Simulation summary

BaTiO₃ (BTO) (C2/m, monoclinic), (100)-oriented surface, d_slab = 12.9 Å
functional: PBEsol
electron affinity: 1.73 eV
observed: BaTiO3 (phase not stated): electron affinity 3.82 eV (conduction band minimum relative to vacuum)

(110)-oriented Ag₂CdS₂Se₂Si surface (Fmm2, orthorhombic), d_slab = 8.5 Å
functional: r2SCAN
electron affinity: 5.26 eV

(010)-oriented Al₂GaInP₂Sb₂ surface (Cm, monoclinic), d_slab = 10.4 Å
functional: PBEsol+D3(BJ)
electron affinity: 3.78 eV

(112̄0)-oriented Cd₃Mg₂S₃Se₂ surface (R3m, rhombohedral), d_slab = 8.3 Å
functional: BEEF-vdW
electron affinity: 4.22 eV

Ga₂SeTe, neutral Se vacancy in a sheet, calculated in a cell of 32 atoms
functional: LDA
electron affinity: 4.77 eV

(110)-oriented F₂O₃Sr₄ surface (C2/m, monoclinic), d_slab = 10.2 Å
functional: HSE12
electron affinity: 1.24 eV

(100)-oriented CdRb₂SnTe₄ surface (I4̄2m, tetragonal), d_slab = 8.8 Å
functional: PBEsol
electron affinity: 4.02 eV

MgPb4Se5 (C2/m), (100) surface, 12.2 Å film
functional: HISS+SOC
electron affinity: 3.65 eV

In2SSe2 (C2/m), sheet, 1 layer
functional: HISS
electron affinity: 4.31 eV

CaGeO₃ (calcium metagermanate) (R3̄, rhombohedral), (112̄0)-oriented surface, d_slab = 5.2 Å
functional: vdW-DF3-opt2
electron affinity: 3.35 eV

SrS₃ (strontium trisulfide), film, in (100) orientation,, ~13 Å thick, outermost S replaced by Te
functional: HSE06
electron affinity: 3.62 eV

Li₂TiO₃ (lithium metatitanate) (C2/c, monoclinic), (010)-oriented surface, d_slab = 12.8 Å
functional: HSEsol
electron affinity: 4.03 eV

(010)-oriented CsI₅Tl₄ surface (Immm, orthorhombic), d_slab = 10.6 Å
functional: r2SCAN
electron affinity: 2.37 eV

(100)-oriented HgMg₂Se₅Zn₂ surface (I4̄m2, tetragonal), d_slab = 6.2 Å
functional: HSE06
electron affinity: 3.66 eV

SeTe₃W₂ (P2/m, monoclinic), freestanding sheet, 1-layer
functional: HSE06
remark: doubtful
electron affinity: 3.64 eV

Ca2Zn2SiGe (P-6m2), (11-20) surface, 8.4 Å film
functional: MGGAC
electron affinity: 3.23 eV

(010)-oriented BiClO₂Sr surface (P2₁/m, monoclinic), d_slab = 6.3 Å
functional: LDA
electron affinity: 2.28 eV

(001)-oriented Ba₂HfS₂Se₂ surface (I4/mmm, tetragonal), d_slab = 16.2 Å
functional: sX-LDA
electron affinity: 4.23 eV

Sr2Pb (Pnma), (001) surface, 10.1 Å film
functional: LDA
electron affinity: 1.72 eV

Pb2CdTe3 (P-3m1), (11-20) surface, 11.1 Å film
functional: HSE06
electron affinity: 3.85 eV

(101)-oriented Br₄Cl₂Cs₂Po surface (I4/mmm, tetragonal), d_slab = 18.8 Å
functional: PBEsol
electron affinity: 3.70 eV

(010)-oriented Al₄GaP₂Sb₃ surface (Cm, monoclinic), d_slab = 4.2 Å
functional: r2SCAN
electron affinity: 3.63 eV

(110)-oriented HLiTe surface (Pmc2₁, orthorhombic), d_slab = 7.4 Å
functional: PBEsol
electron affinity: 2.48 eV

(001)-oriented rock salt silver(I) chloride surface (Fm3̄m, cubic), d_slab = 13.6 Å
functional: TPSS
electron affinity: 4.27 eV
observed: AgCl (Fm-3m): electron affinity 3 eV

Sr2ScSbO6 (P21/c), (010) surface, 5.7 Å film
functional: WC
electron affinity: 1.95 eV

Mo₃S₄Se₆W₂ (Cm, monoclinic), freestanding sheet, 2 monolayers
functional: rev-vdW-DF2
remark: doubtful
electron affinity: 4.06 eV

(100)-oriented AgBr₄ClPb₂ surface (C2/m, monoclinic), d_slab = 5.9 Å
functional: HSE12
electron affinity: 3.36 eV

(110)-oriented Mg₂SeTe surface (P4/mmm, tetragonal), d_slab = 11.4 Å
functional: LDA
electron affinity: 4.41 eV

MgCN₂ (magnesium cyanamide) (R3̄m, rhombohedral), (112̄0)-oriented surface, d_slab = 6.5 Å
functional: PBEsol
electron affinity: 1.98 eV

(010)-oriented Cd₃PbSe₂Te₂ surface (Amm2, orthorhombic), d_slab = 15.1 Å
functional: MS-PBEl
electron affinity: 3.58 eV

KEuPdO3 (C2/m), (100) surface, 12.6 Å film
functional: HISS
electron affinity: 1.47 eV

(010)-oriented AlAs₂Ga₅P₄ surface (Cm, monoclinic), d_slab = 17.5 Å
functional: SCAN+rVV10
electron affinity: 4.22 eV